Compound	System	Theory	Remark	Result
gaseous SnCl2(NMe3)	name: dichloro(trimethylamine)tin	binary-encounter-Bethe (BEB) theory on G0W0 levels//ωB97X-D3(BJ)	not checked against measurements	σ_ion (total, electron impact, 10 eV) 0.255 Å²; σ_ion (total, electron impact, 12 eV) 1.38 Å²; σ_ion (total, electron impact, 15 eV) 4.23 Å²; σ_ion (total, electron impact, 20 eV) 9.53 Å²; σ_ion (total, electron impact, 30 eV) 16.7 Å²; σ_ion (total, electron impact, 50 eV) 22.1 Å²
gaseous CF2=CFCH=CH2	name: 1,1,2-trifluoro-1,3-butadiene	binary-encounter-Bethe (BEB) theory on G0W0 levels//ωB97X-D3(BJ)	not checked against measurements	σ_ion (total, electron impact, 10 eV) 0.0763 Å²; σ_ion (total, electron impact, 12 eV) 0.330 Å²; σ_ion (total, electron impact, 15 eV) 0.961 Å²; σ_ion (total, electron impact, 20 eV) 2.67 Å²; σ_ion (total, electron impact, 30 eV) 6.22 Å²; σ_ion (total, electron impact, 50 eV) 9.84 Å²
gaseous Ti(tBu)Cl3	name: (tert-butyl)trichlorotitanium	binary-encounter-Bethe (BEB) theory on G0W0 levels//ωB97X-D3(BJ)	not checked against measurements	σ_ion (total, electron impact, 10 eV) 0.0461 Å²; σ_ion (total, electron impact, 12 eV) 0.365 Å²; σ_ion (total, electron impact, 15 eV) 3.26 Å²; σ_ion (total, electron impact, 20 eV) 9.29 Å²; σ_ion (total, electron impact, 30 eV) 17.5 Å²; σ_ion (total, electron impact, 50 eV) 24.0 Å²
gaseous GeMe3(vinyl)	name: trimethyl(vinyl)germane	binary-encounter-Bethe (BEB) theory on G0W0 levels//ωB97X-D3(BJ)	not checked against measurements	σ_ion (total, electron impact, 10 eV) 0.0247 Å²; σ_ion (total, electron impact, 12 eV) 0.821 Å²; σ_ion (total, electron impact, 15 eV) 2.77 Å²; σ_ion (total, electron impact, 20 eV) 7.26 Å²; σ_ion (total, electron impact, 30 eV) 13.5 Å²; σ_ion (total, electron impact, 50 eV) 18.1 Å²
gaseous ZnMe(SMe)	name: (methanethiolato)(methyl)zinc	binary-encounter-Bethe (BEB) theory on G0W0 levels//ωB97X-D3(BJ)	not checked against measurements	σ_ion (total, electron impact, 10 eV) 0.297 Å²; σ_ion (total, electron impact, 12 eV) 1.12 Å²; σ_ion (total, electron impact, 15 eV) 2.70 Å²; σ_ion (total, electron impact, 20 eV) 5.72 Å²; σ_ion (total, electron impact, 30 eV) 9.89 Å²; σ_ion (total, electron impact, 50 eV) 13.0 Å²
gaseous SH(OMe)	name: hydrido(methoxo)sulfur	binary-encounter-Bethe (BEB) theory on G0W0 levels//ωB97X-D3(BJ)	not checked against measurements	σ_ion (total, electron impact, 10 eV) 0.0568 Å²; σ_ion (total, electron impact, 12 eV) 0.450 Å²; σ_ion (total, electron impact, 15 eV) 1.31 Å²; σ_ion (total, electron impact, 20 eV) 3.12 Å²; σ_ion (total, electron impact, 30 eV) 5.89 Å²; σ_ion (total, electron impact, 50 eV) 8.21 Å²
gaseous SbH(NHMe)2	name: hydridobis(methylamido)antimony	binary-encounter-Bethe (BEB) theory on G0W0 levels//ωB97X-D3(BJ)	not checked against measurements	σ_ion (total, electron impact, 10 eV) 0.425 Å²; σ_ion (total, electron impact, 12 eV) 1.42 Å²; σ_ion (total, electron impact, 15 eV) 3.36 Å²; σ_ion (total, electron impact, 20 eV) 7.19 Å²; σ_ion (total, electron impact, 30 eV) 12.4 Å²; σ_ion (total, electron impact, 50 eV) 16.3 Å²
gaseous AlF(OH)	name: fluoro(hydroxo)aluminium	binary-encounter-Bethe (BEB) theory on G0W0 levels//ωB97X-D3(BJ)	not checked against measurements	σ_ion (total, electron impact, 10 eV) 0.0971 Å²; σ_ion (total, electron impact, 12 eV) 0.306 Å²; σ_ion (total, electron impact, 15 eV) 0.777 Å²; σ_ion (total, electron impact, 20 eV) 1.98 Å²; σ_ion (total, electron impact, 30 eV) 3.77 Å²; σ_ion (total, electron impact, 50 eV) 5.37 Å²
gaseous MoH2F	name: fluorodihydridomolybdenum	binary-encounter-Bethe (BEB) theory on G0W0 levels//ωB97X-D3(BJ)	not checked against measurements	σ_ion (total, electron impact, 10 eV) 0.0845 Å²; σ_ion (total, electron impact, 12 eV) 0.463 Å²; σ_ion (total, electron impact, 15 eV) 1.52 Å²; σ_ion (total, electron impact, 20 eV) 3.32 Å²; σ_ion (total, electron impact, 30 eV) 5.54 Å²; σ_ion (total, electron impact, 50 eV) 7.19 Å²
gaseous Mo(NMe2)3	name: tris(dimethylamido)molybdenum	binary-encounter-Bethe (BEB) theory on Hartree-Fock orbitals with an ωB97M-V threshold	not checked against measurements	σ_ion (total, electron impact, 10 eV) 0.779 Å²
gaseous Sn(OH)(Me-amd)	name: (N,N'-dimethylacetamidinato)(hydroxo)tin	binary-encounter-Bethe (BEB) theory on G0W0 levels//ωB97X-D3(BJ)	not checked against measurements	σ_ion (total, electron impact, 10 eV) 0.629 Å²; σ_ion (total, electron impact, 12 eV) 1.73 Å²; σ_ion (total, electron impact, 15 eV) 3.92 Å²; σ_ion (total, electron impact, 20 eV) 8.65 Å²; σ_ion (total, electron impact, 30 eV) 15.3 Å²; σ_ion (total, electron impact, 50 eV) 20.8 Å²